With harmonic transition-state theory on optB88-vdW//rev-vdW-DF2, we obtain for SiF* + H* → HF* + Si* on an Ni/Si-terminated NiSi(111) slab (remark: the same calculation in rev-vdW-DF2 missed its lab check on barriers) a log10 of the forward rate constant in s⁻¹ (200 °C, per site at unit coverages) of -10.4, a log10 of the forward rate constant in s⁻¹ (300 °C, per site at unit coverages) of -6.3, a log10 of the forward rate constant in s⁻¹ (400 °C, per site at unit coverages) of -3.5 and a log10 of the backward rate constant in s⁻¹ (300 °C, per site at unit coverages) of 8.2.
Calculations on Mg_{Ga} in zinc-blende GaP (defects of charge -1 at 1 × 10²⁰ cm⁻³, no scattering by free electrons or holes) with HSE06 (partly with r²SCAN force constants) + T-matrix and Boltzmann transport (remark: the same calculation in r2SCAN missed its lab check on dopants that give free carriers) yield a mean phonon-defect scattering rate from the mass change alone (0.5 THz) of 0.0037 ns⁻¹, a mean phonon-defect scattering rate from the mass change alone (1 THz) of 0.062 ns⁻¹, a mean phonon-defect scattering rate from the mass change alone (1.5 THz) of 0.34 ns⁻¹, a mean phonon-defect scattering rate from the mass change alone (2 THz) of 1.3 ns⁻¹ and a mean phonon-defect scattering rate from the mass change alone (3 THz) of 12 ns⁻¹.
Calculations on wurtzite Al0.75Sc0.25N with 2.08% Ca on the cation sublattice and 2.08% O on the anion sublattice (fully relaxed, single Al35Sc12CaN47O SQS, single domain) with PBEsol (remark: not checked against measurements) yield a piezoelectric constant e33 of 2.41 C/m², a piezoelectric constant e31 of -0.75 C/m², a piezoelectric constant e15 of -0.31 C/m² and a piezoelectric constant e31,f of a clamped film of -2.16 C/m².
Calculations on the gas-phase abstraction SiHCl3 + O → SiCl3 + OH with transition-state theory with Eckart tunneling on ωB97M-V//ωB97X-D3(BJ) yield a log10 of the rate constant in cm³ molecule⁻¹ s⁻¹ (100 °C, high-pressure limit) of -12.4, a log10 of the rate constant in cm³ molecule⁻¹ s⁻¹ (200 °C, high-pressure limit) of -12.2, a log10 of the rate constant in cm³ molecule⁻¹ s⁻¹ (300 °C, high-pressure limit) of -12.0 and a log10 of the rate constant in cm³ molecule⁻¹ s⁻¹ (400 °C, high-pressure limit) of -11.9.